Simulation summary

C38-type MnAlGe / PBE / net magnetic moment: 0.65 μB per atom [measured: saturation moment per atom 0.567 μB (Cu2Sb type)]
Os₂CuSnSb₄ (I4̄2m) / r2SCAN / net magnetic moment: 0.00 μB per atom
CsLiF2 (C2/c) / HSE06 / net magnetic moment: 0.00 μB per atom
CaMg(CO3)2 (R-3c) / r2SCAN / net magnetic moment: 0.00 μB per atom
Na₅Cu₂Ni₃O₁₀ (C2/m) / r2SCAN+U (remark: the magnetic order is undecided) / net magnetic moment: 0.00 μB per atom
Ta2ReN2 (I4/mmm) / r2SCAN / net magnetic moment: 0.00 μB per atom
wurtzite GaP (P63mc) / r2SCANh / net magnetic moment: 0.00 μB per atom
Be₂BPS₆ (C2) / HSEsol / net magnetic moment: 0.00 μB per atom
grattarolaite (Fe₃O₃(PO₄)) / r2SCAN / net magnetic moment: 0.00 μB per atom
ZrFe₄Ru (F4̄3m) / r2SCAN / net magnetic moment: 1.88 μB per atom
YB₂C₂ (I4/mcm) / PBE / net magnetic moment: 0.00 μB per atom
SrCdSb₂ (P2₁/m) / r2SCAN+rVV10 / net magnetic moment: 0.00 μB per atom
CaZrNi2Bi2 (P-4m2) / r2SCAN / net magnetic moment: 0.00 μB per atom
Na₂NiMn₄Cl₁₃ (C2/m) / r2SCAN+U (remark: the magnetic order is undecided) / net magnetic moment: 1.05 μB per atom
NaCrN2 (I-42d) / r2SCAN+rVV10 / net magnetic moment: 0.25 μB per atom
TlGeI₃ (Pnma) / r2SCAN+rVV10 / net magnetic moment: 0.00 μB per atom
Y₂MoBe₄S (R3̄m) / r2SCAN (remark: the magnetic order is undecided) / net magnetic moment: 0.03 μB per atom
FeCuAl₂ (I4/mmm) / r2SCAN / net magnetic moment: 0.00 μB per atom
La2Ni2O5 (Imm2) / r2SCAN+U / net magnetic moment: 0.00 μB per atom
GdYAu (Pnma) / r2SCAN / net magnetic moment: 0.00 μB per atom
wurtzite BeTe / HSE06 / net magnetic moment: 0.00 μB per atom
Y₂O₃ (R3̄) / r2SCAN / net magnetic moment: 0.00 μB per atom
Mn2PCl (P-6m2) / r2SCAN+rVV10 / net magnetic moment: 0.00 μB per atom
Pb₂HgO₂Cl₂ (C2/m) / r2SCAN+rVV10 / net magnetic moment: 0.00 μB per atom
Lu₃InO₆ (R3̄) / LDA / net magnetic moment: 0.00 μB per atom
TiBN (Cmcm) / r2SCAN / net magnetic moment: 0.00 μB per atom
Ba₄Ni₃O₉ (Imm2) / r2SCAN+U (remark: the magnetic order is undecided) / net magnetic moment: 0.12 μB per atom
GdCl₂ (R3m) / r2SCAN+rVV10 (remark: the magnetic order is undecided) / net magnetic moment: 2.67 μB per atom
NbN₂ (P2₁/c) / r2SCAN / net magnetic moment: 0.00 μB per atom
ScFeSi (Pnma) / PBEsol / net magnetic moment: 0.00 μB per atom
Li5InO4 (Fmmm) / r2SCAN / net magnetic moment: 0.00 μB per atom
AgTiO₂F (Pnma) / r2SCAN / net magnetic moment: 0.00 μB per atom